methylated amorphous SiO2 (a model of SiOCH), with 2.8 Si-CH3 and 1.4 OH per nm², 1,2-ethanedithiol adsorbed, 1.45 nm² cell / transition-state theory on HSE06-D3(BJ)//r²SCAN+rVV10 (remark: not checked against measurements; one patch of a glass that a learned potential made; the slab may have a lower form) / Arrhenius activation energy of molecular desorption (250 °C) 0.83 eV / log10 of the rate constant of molecular desorption in s⁻¹ (150 °C) 6.5 / log10 of the rate constant of molecular desorption in s⁻¹ (250 °C) 8.4 / log10 of the rate constant of molecular desorption in s⁻¹ (350 °C) 9.6 / log10 of the rate constant of molecular desorption in s⁻¹ (450 °C) 10.5
amorphous Si$_3$N$_4$ film surface with NH$_2$ and NH site densities of 4.3 and 4.3 nm⁻², respectively, MoO2Cl2 adsorbed on a full inhibitor layer of acetylacetone (enol) (bound by Hacac + NH2* → C5H7O2* + NH3; 3.4 per nm²), 1.16 nm² cell / transition-state theory on r²SCAN+rVV10 (remark: not checked against measurements; one patch of a glass that a learned potential made; the slab has a lower form; with estimated vibrations) / Arrhenius activation energy of molecular desorption (400 °C) 0.87 eV / log10 of the prefactor of molecular desorption in s⁻¹ (400 °C) 17.3 / log10 of the rate constant of molecular desorption in s⁻¹ (250 °C) 8.9 / log10 of the rate constant of molecular desorption in s⁻¹ (400 °C) 10.8 / log10 of the rate constant of molecular desorption in s⁻¹ (550 °C) 12.0